- trigonal Sb<sub>5</sub>Te<sub>4</sub> (P-3m1, no. 164): r2SCAN enthalpy of formation -0.03 eV/atom
- hexagonal Rh<sub>2</sub>Si (P-6, no. 174), spin polarisation off: r2SCAN enthalpy of formation -0.67 eV/atom
- RbScO2 (P63/mmc): r2SCAN+rVV10 enthalpy of formation -3.01 eV/atom
- orthorhombic RuIr<sub>2</sub>ZnGa<sub>2</sub>SnGe (Pnn2, no. 34): r2SCAN enthalpy of formation -0.32 eV/atom
- tetragonal gallium monoxide (GaO) (P4<sub>2</sub>/m, no. 84): r2SCAN enthalpy of formation -1.73 eV/atom
- Cu2MnTi2O8 (Pmn21): r2SCAN+U enthalpy of formation -2.13 eV/atom
- NaSc₃S₄ (#65): r2SCAN+rVV10 enthalpy of formation -2.09 eV/atom
- Hf3Zr2C2 (P21/m): r2SCAN enthalpy of formation -0.65 eV/atom
- orthorhombic Al<sub>5</sub>Si<sub>3</sub> (Imma, no. 74): r2SCAN enthalpy of formation 0.06 eV/atom
- LaBiMgSiO6 (P21): r2SCAN enthalpy of formation -2.76 eV/atom
- monoclinic SrFeP<sub>2</sub>O<sub>7</sub> (P2<sub>1</sub>/c, no. 14): r2SCAN+U enthalpy of formation -2.69 eV/atom
- monoclinic BaAl<sub>4</sub>SnTe<sub>8</sub> (C2, no. 5): r2SCAN enthalpy of formation -0.74 eV/atom
- cubic LiCuTe (F-43m, no. 216): r2SCAN enthalpy of formation -0.62 eV/atom
- tetragonal magnesium antimonide (Mg<sub>3</sub>Sb<sub>2</sub>) (I4<sub>1</sub>/acd, no. 142): r2SCAN enthalpy of formation -0.52 eV/atom; vs experiment: Mg3Sb2 (trigonal, P-3m1): formation enthalpy -313 kJ/mol (298 K)
- rhombohedral Ge<sub>2</sub>Po<sub>2</sub>Te<sub>3</sub> (R-3m, no. 166): r2SCAN+D4 enthalpy of formation 0.05 eV/atom
- BaLaScZrO6 (Pc): r2SCAN enthalpy of formation -3.69 eV/atom
- monoclinic Te<sub>7</sub>S<sub>2</sub> (C2, no. 5): r2SCAN+rVV10 enthalpy of formation 0.02 eV/atom
- tetragonal lithium oxide (Li<sub>2</sub>O) (I4<sub>1</sub>/amd, no. 141): r2SCAN enthalpy of formation -1.88 eV/atom; vs experiment: Li2O (Fm-3m): formation enthalpy -596 kJ/mol (298 K)
- orthorhombic V<sub>2</sub>SiO<sub>4</sub> (Imma, no. 74): r2SCAN+U enthalpy of formation -2.59 eV/atom
- hexagonal TiW<sub>2</sub>C<sub>3</sub> (P6<sub>3</sub>/mmc, no. 194): r2SCAN enthalpy of formation -0.48 eV/atom
- N-phase sodium niobate: PBEsol enthalpy of formation -2.56 eV/atom; vs experiment: NaNbO3 (Pbcm): formation enthalpy -1315.9 kJ/mol, or -2.7277 eV/atom (298 K)
- trigonal Cu<sub>2</sub>Mg<sub>5</sub>Cd<sub>3</sub>I<sub>18</sub> (P321, no. 150): r2SCAN+rVV10 enthalpy of formation -0.86 eV/atom
- GaTe (P-3m1): r2SCAN+rVV10 enthalpy of formation -0.41 eV/atom; vs experiment: GaTe (C2/m): formation enthalpy -78 kJ/mol (298 K, calorimetry)
- SnSe (Ama2): HSE06 enthalpy of formation -0.42 eV/atom; vs experiment: SnSe (SOL-B): formation enthalpy -22.6 kcal/mol, or -0.49 eV/atom (298 K)
- rhombohedral KLaSn<sub>3</sub>Te<sub>5</sub> (R3m, no. 160): HSE06+D3 enthalpy of formation -0.84 eV/atom
- tetragonal Pb<sub>2</sub>SnO<sub>6</sub> (P4<sub>2</sub>/mnm, no. 136): HSE06 enthalpy of formation -1.05 eV/atom
- orthorhombic CuPO<sub>3</sub> (P2<sub>1</sub>2<sub>1</sub>2<sub>1</sub>, no. 19): r2SCAN enthalpy of formation -1.70 eV/atom
- rhombohedral ZnNiO<sub>2</sub> (R-3m, no. 166): r2SCAN+U enthalpy of formation -1.41 eV/atom
- hexagonal Ir<sub>3</sub>Sn<sub>2</sub>Bi (P-62m, no. 189): r2SCAN enthalpy of formation -0.09 eV/atom
- Hf2Ta2O9 (Amm2): r2SCAN enthalpy of formation -3.39 eV/atom
- orthorhombic K<sub>2</sub>GeTe<sub>4</sub> (Pnma, no. 62): r2SCAN enthalpy of formation -0.66 eV/atom
- orthorhombic Li<sub>3</sub>MgV<sub>4</sub>Co<sub>5</sub>Ge<sub>5</sub> (Imm2, no. 44): r2SCAN+rVV10 enthalpy of formation -0.29 eV/atom